DFT results

We ran B3LYP on monoclinic MgHg2Te3 (No. 9) and found that its calculated smallest direct gap is 1.129 eV.
When NiSiS2Se (C2/m) is calculated with OFR2, the calculated smallest direct gap is 0.851 eV.